According to DFT (r2SCAN), Dy₂NiCu₂Si₅ (P4mm) has a mass density of 6.93 g/cm3, an energy relative to competing phases of 99 meV/atom and a Fermi-level density of states of 0.20 per eV per atom.